DFT results

Q: What does r²SCAN-L give for Pd3Zn (Pm-3m) (-0.75% biaxial strain in the (001) plane)?
A: The near-Fermi-level density of states (DOS, window half-width ≈ 0.2 eV) is 1.061 states/eV per atom, the mean Fermi speed is 3.462 10⁵ m/s, the elastic strain energy is -0.028 meV per atom and the avg. in-plane stress (+ = tension) is -0.642 GPa.

Q: What does DFT-LDA give for tetragonal Au2AgZn intermetallic (P4mm)?
A: The volume per atom is 15 Å3/atom.

Q: What does PBEsol+DMFT give for tetragonal Sc2NbAlC (scandium niobium aluminum carbide) (P4/mmm)?
A: The maximum PM-phase persistent d-shell moment is 0.223 μB, the largest instantaneous d-shell magnetic moment is 1.760 μB and the ratio of the quasiparticle effective mass to the band mass is 1.115.

Task: estimate the DFT (PBEsol) result for hexagonal Zr3Pt2NiGa3 intermetallic (P-62m).
Answer: lowest zone-center optical phonon frequency (negative if imaginary) 107.1 1/cm

Task: estimate the SevenNet-0 (machine-learned potential) result for cubic TiCu2Ga intermetallic (F-43m) (remark: without LO-TO splitting).
Answer: ω_max(Γ) 200 1/cm

Q: What does PET-OMAD-S (machine-learned potential) give for rhombohedral LaPtSi2 (lanthanum platinum silicide) (R-3m)?
A: The ΔE_f is -1.0 eV/atom.

Task: estimate the DFT-LDA result for tetragonal MgGeP2 (I-42d) (remark: doubtful: it includes the strain energy of another functional's geometry).
Answer: ΔE_f -0.3 eV/atom

Q: What does r2SCAN meta-GGA give for cubic SnC7 (tin carbide) (P-43m)?
A: The volume per atom is 8 Å3/atom.

In experiments on PtP2 (Pa-3), the thermal conductivity is 0.26 W/(cm K) (polycrystal, 300 K, hot-pressed).
Task: estimate the DFT (PBEsol) result for pyrite-type PtP2.
Answer: lowest zone-center optical phonon frequency (negative if imaginary) 126.3 1/cm, κ_l,avg (300 K) 64.28 W/mK and κ_l,avg (300 K, no isotope scattering) 67.72 W/mK

Task: estimate the WC result for rhombohedral B4AlN2As3 (R3m).
Answer: near-Fermi-level density of states (DOS, window half-width ≈ 0.2 eV) 0.059 states/eV per atom

Task: estimate the MS0 result for orthorhombic ordered FrRb3Te0.5Se1.5 (Fmm2).
Answer: volume per atom 48 Å3/atom

Task: estimate the SevenNet-0 (machine-learned potential) result for tetragonal MgLaZnIn2 intermetallic (I4mm).
Answer: lowest zone-center optical phonon frequency (negative if imaginary) 12.78 1/cm